First-principles data

- an O vacancy near the interface of amorphous Al2O3 on amorphous InGa3Zn2O8, 3.1 Å into the amorphous Al2O3 from interface 2, at a site bonded to 3 Al: r²SCAN (remark: one site in one model; one charge is only metastable; a lower structure may be missing; the same calculation in HSE06 missed its lab check) +2/+1 CTL referenced to the VBM of amorphous InGa3Zn2O8 3.47 eV, +2/0 CTL referenced to the VBM of amorphous InGa3Zn2O8 3.10 eV
- an O vacancy with added 2 H near the interface of amorphous HfO2 on amorphous InGa3Zn2O8, 0.1 Å into the amorphous HfO2 from interface 2: HSE06 (remark: one site in one model; a metastable level; the passivant doesn't stay bonded at the defect; includes a wider rearrangement of the stack; this method missed its lab check) +3/+2 CTL referenced to the VBM of amorphous InGa3Zn2O8 1.64 eV